Simulation summary

According to BEEF-vdW, Si_Al in iron aluminum germanide Fe₇Al₄Ge₆ [Im3̄m] (1 in 8) has a mean density of states in a window of roughly ±0.4 eV centred on EF of 0.567 states/eV per atom, a spin polarization around the Fermi energy of -60.91 %, a total spin magnetic moment of the cell of 16.59 μB and a maximum local spin moment of 1.694 μB.
At the r2SCAN-L level, neutral Hᵢ in scandium tin oxide Sc₆Sn₂O [P3̄m1] (27-atom cell, from the pure elements) (remark: doubtful: it includes the strain energy of another functional's geometry) shows an energy of formation of -0.7 eV.
According to DFT-LDA, the potassium calcium bromide K₂CaBr₄ [C2/m] (remark: without LO-TO splitting) has a highest Γ-point phonon frequency of 221 1/cm.
According to mBEEF, the (100) surface of Mg2Ga2Al3 [C2/m] (9.5 Å film) (remark: doubtful: it includes the strain energy of another functional's geometry) has a surface formation energy of 0.7 J/m².
According to vdW-DF2, ordered Al₀.₅Ga₀.₅P₀.₅Sb₀.₅ [Pm] has a K0 of 48 GPa.
According to DFT (PBEsol), neutral V_Mg (site 2 of 3) in intermetallic Mg₅Pt₃ [P1̄] (32-atom cell) has a mean density of states in a window of roughly ±0.4 eV centred on EF of 0.344 states/eV per atom.
According to HSEsol, a free-standing 2D crystal of manganese platinum oxide MnPt₃O₈ [R3̄m] (1 layer) (remark: not the ground state) has a maximum local spin moment of 3.119 μB.
At the DFT (r2SCAN) level, neutral V_Sn in intermetallic AgGa₆Sn [P4/mmm] (32-atom cell) shows a mean density of states in a window of roughly ±0.4 eV centred on EF of 0.373 states/eV per atom.
At the N12 level, a (001) slab of Sc₂Se₃ (scandium(III) selenide) [Fddd] (5.7 Å film) (remark: doubtful: it includes the strain energy of another functional's geometry) shows a surface formation energy of 0.4 J/m².
According to PET-MAD-S 1.6 (machine-learned potential), Mg_Ti in intermetallic TiAgZn₆ [P4/mmm] (1 in 4) has a ΔE_sub of 1.0 eV.
At the r2SCAN+rVV10 level, a neutral In vacancy (site 1 of 3) in Au2In3Sn [P-4m2] (24-atom cell, from the pure elements) (remark: doubtful: it includes the strain energy of another functional's geometry) shows an energy of formation of 0.9 eV.
According to DFT (r2SCAN), CaYO4 [Cm] has an a-axis length of 6.658 Å, a b-axis length of 3.795 Å, a c of 6.438 Å, a crystallographic density Dx of 3.969 g cm⁻³, a nearest-neighbor distance averaged over all atoms of 1.936 Å and a Ca–neighbour distance averaged over the 7 closest atoms of 2.420 Å.
According to DFT (PBEsol), intermetallic AuCu₅ [Cmmm] has a mean density of states in a window of roughly ±0.4 eV centred on EF of 0.291 states/eV per atom.
According to DFT (r2SCAN), a (101̄0) slab of intermetallic Sc₄IrCu₂Al [R3̄m] (5.3 Å film) has a workfunction of 3.4 eV.
At the hybrid DFT (HSE06) level, a (101) slab of intermetallic Y₅Sn₃ [I4/mcm] (5.4 Å film) shows a calculated band-gap energy of 0.0 eV.
According to TM, the iridium silicide Ir₂Si [Pnma] (remark: doubtful: it includes the strain energy of another functional's geometry) has a heat of formation of -0.6 eV/atom.
At the DFT-LDA level, a neutral Al-on-In antisite in InGa2AlAs4 [I-4] (32-atom cell, from the pure elements) (remark: doubtful: it includes the strain energy of another functional's geometry) shows an energy of formation of -0.4 eV.
According to DFT (PBEsol), P_O in AlNbO₄ (aluminum niobate) [F4̄3m] (1 in 16) (remark: doubtful: differences from other cells or methods may come from unequal k-meshes, smearings or other settings) has a maximum local spin moment of 0.453 μB.
According to hybrid DFT (HSE06), La2WN4 [Fddd] has an a-axis length of 6.751 Å, a b-axis length of 10.67 Å, a c of 13.17 Å, a crystallographic density Dx of 7.251 g cm⁻³, a nearest-neighbor distance averaged over all atoms of 2.038 Å and a closest atom–atom distance of 1.861 Å.
At the SevenNet-l3i5 (machine-learned potential) level, a (112̄0) slab of Ti₂Cr₂C₃N [R3̄m] (5.9 Å film) shows a surface formation energy of 2.3 J/m².
According to HSE12s, a (110) slab of PbCO₂Cl [C2/m] (12.4 Å film) has a calculated band-gap energy of 4.6 eV.
At the DFT (PBEsol) level, Ti₄SiC₂S [P6̄m2] shows a heat of formation of -1.1 eV/atom.
At the DFT (PBEsol) level, a (112̄0) slab of intermetallic PtAuBi₂ [R3̄m] (4.0 Å film) shows a mean density of states in a window of roughly ±0.2 eV centred on EF of 0.437 states/eV per atom.
According to AM05, a (110) slab of calcium copper oxide CaCuO₂ [Cmmm] (8.1 Å film) has a mean density of states in a window of roughly ±0.2 eV centred on EF of 0.942 states/eV per atom.
According to DFT (r2SCAN), SrPb₂C₃O₉ [C2] has a V/N of 14 Å3/atom.
At the mBEEF level, Re_Mo in intermetallic TaMoFe₄ [F4̄3m] (1 in 4) (remark: doubtful: it includes the strain energy of another functional's geometry) shows a ΔE_sub of 0.0 eV.
At the r2SCAN+D3(BJ) level, intermetallic Y₃CuZnAg [I4/mmm] (remark: doubtful: the k-mesh, or the interpolation on it, may be too coarse) shows an energy of mixing ΔE_mix (reference states: Y₃CuZn₂ and Y₃CuAg₂, both in space group P4/mmm) of 8.571 meV atom⁻¹.
According to r2SCAN+rVV10, Sn4O3Se3Te2 [Pm] has a mean density of states in a window of roughly ±0.4 eV centred on EF of 0.193 states/eV per atom.
At the DFT (PBEsol) level, a neutral Pd vacancy in BaPd2Al9 [P6/mmm] (24-atom cell) shows a mean density of states in a window of roughly ±0.4 eV centred on EF of 0.344 states/eV per atom.
At the mBEEF level, the (100) surface of HfCo2B2 [I4/mmm] (5.1 Å film) shows a mean density of states in a window of roughly ±0.2 eV centred on EF of 0.593 states/eV per atom.
According to HISS+SOC, a (112̄0) slab of BaNiF₆ (barium hexafluoronickelate(IV)) [R3̄m] (3.7 Å film) has a calculated band-gap energy of 5.1 eV.
According to DFT (r2SCAN), a (100) slab of Cs₂SCl₄Br₂ [I4/mmm] (11.1 Å film) has a surface formation energy of 0.1 J/m².